Q: What does DFT (r2SCAN) give for B3AlAsSb3 [R3m] (on the lattice of B3AlPSb3)?
A: The mean nearest-neighbor separation is 2.271 angstrom and the As-site bond length averaged over the 4 nearest neighbours is 2.281 angstrom.

Task: estimate the DFT (r2SCAN) result for ScGa4N5 [I-4m2, no. 119] (same cell size and shape as ScAl4N5).
Answer: mean nearest-neighbor separation 1.925 angstrom and Ga-site bond length averaged over the 4 nearest neighbours 1.915 angstrom

Q: What does r²SCAN+D3(BJ) give for Ga2SeS [P3m1, no. 156] (+1.5% [1-100] uniaxial strain, lateral dimensions fixed)?
A: The mean nearest-neighbor separation is 2.397 angstrom, the min. Ga–1NN distance is 2.358 angstrom and the largest Ga–ligand distance in the first coordination shell is 2.444 angstrom.

Q: What does DFT (r2SCAN) give for GaAl3N4 [P3m1, no. 156] (+1.5% [0001] uniaxial strain, lateral dimensions fixed)?
A: The mean nearest-neighbor separation is 1.907 angstrom, the min. Al–1NN distance is 1.901 angstrom and the largest Al–ligand distance in the first coordination shell is 1.912 angstrom.

Task: estimate the DFT (r2SCAN) result for In2Ge2ScGaS6 [C2, no. 5] (remark: doubtful: two programs disagree under PBEsol).
Answer: mean nearest-neighbor separation 2.563 angstrom, lattice parameter along the a axis 7.351 angstrom, lattice parameter b 11.33 angstrom, c 6.558 angstrom and β angle of the conventional unit cell 105.8 degrees

Task: estimate the r²SCAN+D3(BJ) result for InGaS2 [R3m] (on the lattice of InGaSe2).
Answer: mean nearest-neighbor separation 2.478 angstrom and S-site bond length averaged over the 3 nearest neighbours 2.478 angstrom

Q: What does DFT (r2SCAN) give for silica (SiO2) [P6322, no. 182] (sheared by +3.38% between the [11-20] and [1-100] axes)?
A: The mean nearest-neighbor separation is 1.610 angstrom, the min. O–1NN distance is 1.608 angstrom and the largest O–ligand distance in the first coordination shell is 1.615 angstrom.

Q: What does DFT (r2SCAN) give for In2Sb [P63/mmc, no. 194] (same cell size and shape as In2Bi)?
A: The mean nearest-neighbor separation is 3.222 angstrom and the Sb-site bond length averaged over the 11 nearest neighbours is 3.421 angstrom.

Q: What does DFT (r2SCAN) give for CuTiP2 [P4/nmm, no. 129] (same cell size and shape as CuZrP2)?
A: The mean nearest-neighbor separation is 2.520 angstrom and the Ti-site bond length averaged over the 8 nearest neighbours is 2.691 angstrom.

Task: estimate the DFT (PBEsol) result for SrSe [Fm-3m] (on the lattice of BaSe).
Answer: mean nearest-neighbor separation 3.284 angstrom and Sr-site bond length averaged over the 6 nearest neighbours 3.284 angstrom

Task: estimate the DFT (r2SCAN) result for Ba3CdN2O [P4/mmm, no. 123] (same cell size and shape as Ba3CoN2O).
Answer: mean nearest-neighbor separation 2.310 angstrom and Cd-site bond length averaged over the 2 nearest neighbours 2.012 angstrom

Q: What does DFT (r2SCAN) give for CuBS2 [I-42d, no. 122] (under biaxial strain of +3% in the (110) plane, other dimensions fixed)?
A: The mean nearest-neighbor separation is 2.053 angstrom, the min. B–1NN distance is 1.974 angstrom and the largest B–ligand distance in the first coordination shell is 1.996 angstrom.